Calculated properties

* adsorbate-free Si₀.₅Ge₀.₅(100)-p(2×2) (buckled dimers), etch step (*Ge)(*GeCl)(*Si)SiCl → the surface without it + SiCl2(g) (SiCl2 leaving, with its neighbour's Cl; once the site has reacted with 1 Cl2), 1.22 nm² surface cell: HSE06-D3(BJ)//r²SCAN+rVV10 (remark: for the first to leave a perfect terrace; its k-points omit Γ, so the gap may be too wide; one random arrangement of the alloy) calculated gap of the thin slab with its surface states (after the step, with any gaseous product gone) 0.71 eV, highest occupied level of the slab (after the step, with any gaseous product gone, relative to vacuum) -5.04 eV, lowest unoccupied level of the slab (after the step, with any gaseous product gone, relative to vacuum) -4.33 eV
* germanium (100) surface in the 2×1 reconstruction with one hydrogen atom at each end of every dimer, etch step (*Ge)Ge(OH)3 + H2O(g) → *GeH + Ge(OH)4(g) (H2O breaking the last Ge-Ge back bond; once the site has reacted with 2 H2O), 1.28 nm² surface cell: HSE06-D3(BJ)//r²SCAN+rVV10 (remark: its k-points omit Γ, so the gap may be too wide; may include the relief of strain in an etched pit) calculated gap of the thin slab with its surface states (after the step, with any gaseous product gone) 1.88 eV, highest occupied level of the slab (after the step, with any gaseous product gone, relative to vacuum) -5.14 eV, lowest unoccupied level of the slab (after the step, with any gaseous product gone, relative to vacuum) -3.26 eV
* H-covered Si(001)-2×1, neutral Sb atom on Si's site, 2.36 nm² cell: r²SCAN+rVV10 (remark: a state is metallic, and so sensitive to the k-mesh; its k-points omit Γ, so the gap may be too wide) calculated gap of the thin slab with its surface states (with Sb in the ninth atomic layer) 0.02 eV
* hydroxylated monoclinic HfO2(001), with 7.6 bridging OH per nm², reaction O-H* + AlEt3 → O-AlEt2* + C2H6 (first ligand exchange), 1.06 nm² cell: HSE06-D3(BJ)//r²SCAN+rVV10 calculated gap of the thin slab with its surface states (before the step) 5.94 eV, highest occupied level of the slab (before the step, relative to vacuum) -7.85 eV, lowest unoccupied level of the slab (before the step, relative to vacuum) -1.92 eV, calculated gap of the thin slab with its surface states (at the transition state) 4.77 eV, calculated gap of the thin slab with its surface states (after the step, with any gaseous product gone) 4.72 eV, highest occupied level of the slab (after the step, with any gaseous product gone, relative to vacuum) -6.64 eV
* (0001) face of beta-Si₃N₄ bearing 6.0 fluorine atoms and 6.0 NH groups per square nanometer, etch step (*N)2SiF2 + HF(g) + NH3(g) → (*N)SiF3 + *NH + NH3(g) (HF breaking the Si-N back bond, with NH3 as the proton's relay; once the site has reacted with 1 HF; the site also has a dative bond to *NH2), 1.50 nm² surface cell: HSE06-D3(BJ)//r²SCAN+rVV10 (remark: one edge is a state of the slab's back; other bonds change too) calculated gap of the thin slab with its surface states (after the step, with any gaseous product gone) 5.02 eV, highest occupied level of the slab (after the step, with any gaseous product gone, relative to vacuum) -7.11 eV, lowest unoccupied level of the slab (after the step, with any gaseous product gone, relative to vacuum) -2.09 eV
* clean anatase TiO₂ (101) surface, reaction AlMe3 → AlMe2* + Me* (dissociative adsorption), 1.16 nm² supercell: HSE06-D3(BJ)//r²SCAN+rVV10 calculated gap of the thin slab with its surface states (before the step) 4.04 eV, highest occupied level of the slab (before the step, relative to vacuum) -8.58 eV, lowest unoccupied level of the slab (before the step, relative to vacuum) -4.54 eV, calculated gap of the thin slab with its surface states (at the transition state) 2.95 eV, calculated gap of the thin slab with its surface states (with the products adsorbed) 2.85 eV
* hydroxylated hexagonal La2O3(0001), with 10.0 OH per nm², etch step *La + *OH + HF(g) → *La-F + H2O(g) (HF turning OH into H2O), 1.20 nm² surface cell: HSE06-D3(BJ)//r²SCAN+rVV10 (remark: the surface has many forms, and lower ones may exist; the surface is metastable, as it has a lower form) calculated gap of the thin slab with its surface states (before the step) 4.35 eV, highest occupied level of the slab (before the step, relative to vacuum) -5.24 eV, lowest unoccupied level of the slab (before the step, relative to vacuum) -0.89 eV, calculated gap of the thin slab with its surface states (after the step, with any gaseous product gone) 4.41 eV, highest occupied level of the slab (after the step, with any gaseous product gone, relative to vacuum) -5.25 eV, lowest unoccupied level of the slab (after the step, with any gaseous product gone, relative to vacuum) -0.84 eV
* a-SiO₂ (4.1 OH/nm²), reaction O-H* + O-P(NMe2)2* → (O)2P(NMe2)* + HNMe2 (later ligand exchange; following O-H* + P(NMe2)3 → O-P(NMe2)2* + HNMe2; the grafted P is bonded to one O of the surface), 1.45 nm² supercell: HSE06-D3(BJ)//r²SCAN+rVV10 (remark: one patch of a glass that a learned potential made) calculated gap of the thin slab with its surface states (before the step) 5.41 eV, highest occupied level of the slab (before the step, relative to vacuum) -6.33 eV, lowest unoccupied level of the slab (before the step, relative to vacuum) -0.92 eV, calculated gap of the thin slab with its surface states (at the transition state) 4.43 eV, calculated gap of the thin slab with its surface states (after the step, with any gaseous product gone) 5.67 eV, highest occupied level of the slab (after the step, with any gaseous product gone, relative to vacuum) -7.00 eV
* bare amorphous Al2O3, etch step CF4(g) → CF3 (on 1 Al and 1 O) + F (on 1 Al) (CF4 breaking its C-F bond), 1.11 nm² cell: r²SCAN+rVV10 (remark: one patch of a glass that a learned potential made) calculated gap of the thin slab with its surface states (before the step) 4.30 eV, calculated gap of the thin slab with its surface states (at the transition state) 2.07 eV, calculated gap of the thin slab with its surface states (with the products adsorbed) 4.44 eV
* bare Si(100), with buckled dimers (p(2×2)), reaction H2O → OH* + H* (dissociative adsorption), 1.18 nm² cell: HSE06-D3(BJ)//r²SCAN+rVV10 (remark: its k-points omit Γ, so the gap may be too wide) calculated gap of the thin slab with its surface states (before the step) 0.80 eV, highest occupied level of the slab (before the step, relative to vacuum) -5.51 eV, lowest unoccupied level of the slab (before the step, relative to vacuum) -4.71 eV, calculated gap of the thin slab with its surface states (at the transition state) 0.83 eV
* fluorinated wurtzite ZnO(10-10) (11.9 F nm⁻²), etch step HF(g) → F (on 3 Zn) + H (on 1 O), with the surface's O-Zn parted (HF splitting its H-F bond, starting over Zn and O), 1.34 nm² surface cell: HSE06-D3(BJ)//r²SCAN+rVV10 (remark: the surface is metastable, as it has a lower form) calculated gap of the thin slab with its surface states (before the step) 3.03 eV, highest occupied level of the slab (before the step, relative to vacuum) -8.91 eV, lowest unoccupied level of the slab (before the step, relative to vacuum) -5.89 eV, calculated gap of the thin slab with its surface states (with the products adsorbed) 2.96 eV
* (11-20) face of 4H-SiC terminated by hydrogen, reaction SiH2Cl2(g) + H* → SiH2Cl* + HCl(g) (exchange with a surface group; the molecule's Si atom gives one of its own H atoms to the leaving group, and takes the surface's) at a surface Si atom, 1.07 nm² supercell: r²SCAN+rVV10 (remark: its k-points omit Γ, so the gap may be too wide) calculated gap of the thin slab with its surface states (before the step) 3.95 eV, calculated gap of the thin slab with its surface states (after the step, with any gaseous product gone) 3.90 eV
* amorphous Si2N2O with 1.7 NH2, 3.4 OH and 3.4 NH per nm², etch step (*N)(*O)2Si(OH) + H2O(g) + H2O(g) → (*O)2Si(OH)2 + *NH + H2O(g) (H2O breaking the Si-N back bond, with a second H2O as the proton's relay), at the Si that starts bonded to O at 1.62, O at 1.63, O at 1.63 and N at 1.71 Å, whose 1.71 Å bond breaks, 1.18 nm² cell: HSE06-D3(BJ)//r²SCAN+rVV10 (remark: its edge-sharing tetrahedra may be unusually reactive; one patch of a glass that a learned potential made; one site of one small amorphous model; the surface is metastable, as it has a lower form) calculated gap of the thin slab with its surface states (after the step, with any gaseous product gone) 5.18 eV, highest occupied level of the slab (after the step, with any gaseous product gone, relative to vacuum) -6.21 eV, lowest unoccupied level of the slab (after the step, with any gaseous product gone, relative to vacuum) -1.03 eV
* otherwise clean GaP(110), reaction H2(g) + Cl* → H* + HCl(g) (exchange with a surface group; the molecule's H atom bonds to the surface group's Cl atom, and the rest of the molecule stays on the surface) at a surface Ga atom, H on an adjacent P atom, 1.25 nm² surface cell: HSE06-D3(BJ)//r²SCAN+rVV10 (remark: its k-points omit Γ, so the gap may be too wide; the saddle covers only part of the step) calculated gap of the thin slab with its surface states (at the transition state) 2.41 eV